DFT results

With EAM (force field), we obtain for Al4 Cu1 Pt3 (R3) an average volume per atom of 15 A^3/atom.
Calculations on TiSnS4 (P-3m1) (+2.4% biaxial strain in the (0001) plane) with PBEsol0 (remark: doubtful: the step to a band edge, which was taken from another method's bands, may not hold here) yield a theoretical direct gap Eg,dir of 1.714 eV.
With MACE-MPA-0 (machine-learned potential), we obtain for As1 In4 P3 (Amm2) (+2% axial strain in the [001] direction) an average volume per atom of 27 A^3/atom.
Calculations on Rb2TiF6 (P-3m1) with GGA-PBEsol yield a theoretical direct gap Eg,dir of 5.043 eV.
Calculations on K1 O6 Sc1 Sn2 (Amm2) with revTPSS yield an average volume per atom of 14 A^3/atom.
Calculations on Al1 B3 P4 (Pmm2) (under 1.5 GPa pressure) with LDA yield an average volume per atom of 16 A^3/atom.
With PBE+U, we obtain for Li2 Mn3 O8 Rh1 (R-3m) an average volume per atom of 11 A^3/atom.
Calculations on Fe2CuPt3Ni2 (Pmmm) with GGA-PBEsol (remark: not the ground state) yield a theoretical density of 14.22 g/cm^3, a mean nearest-neighbor separation of 2.601 angstrom, a lattice parameter a of 3.724 angstrom, a unit cell dimension b of 3.764 angstrom, a unit-cell parameter c of 7.312 angstrom and an average nearest-neighbor distance at the 12-coordinate Cu site of 2.616 angstrom.